Calculated properties

At the r2SCAN meta-GGA level, V_O–2H complex near the interface of a-Al2O3 on a-SiO2 (at a depth of 5.2 Å in amorphous Al2O3 from interface 1) (remark: one site in one model; a nearby site is lower; a lower state of another sort isn't counted; includes a wider rearrangement of the stack; a lower structure may be missing; not checked against measurements) shows a binding energy of 2 H atoms relative to separate interstitials 2.1 Å into amorphous Al2O3 (positive if bound), Fermi level in the middle of the amorphous Al2O3 band gap of 2.75 eV.